{"compound": "In-Ga-O in the amorphous phase (In:Ga at. ratio 3:1)", "system": "O atom (neighbours Ga at 1.84 Å (which has 4 O), In at 2.09 Å (5 O), In at 2.30 Å (6 O)), pristine, quenched model 8, 1 eV broadening, energies calibrated against the measured ZnO peak", "method": "r2SCAN with a full core hole", "remark": "such values missed their lab check; a learned potential made the glass", "O K-edge absorption onset at a cross section of 0.25 Mb [eV]": 531.51, "O K-edge XAS centroid (528–548 eV) [eV]": 538.49, "O K-edge XANES peak energy (peak 1 of 3) [eV]": 533.4, "energy position of oxygen K-edge XANES peak 2 of 3 [eV]": 537.0, "O K-edge absorption peak energy (3rd of 3 peaks) [eV]": 539.8}
{"compound": "InGaZnO₄ (amorphous, low density, 5.24 g/cm³)", "system": "mean spectrum of 8 random O atoms, pristine, quenched model 5, 1 eV broadening, energies calibrated against the measured ZnO peak", "method": "LAK with a full core hole on r2SCAN geometries", "remark": "such values missed their lab check; a learned potential made the glass", "O K-edge absorption onset at a cross section of 0.25 Mb [eV]": 531.83, "O K-edge XAS centroid (528–548 eV) [eV]": 538.52, "O K-edge NEXAFS peak energy (sole peak) [eV]": 534.0}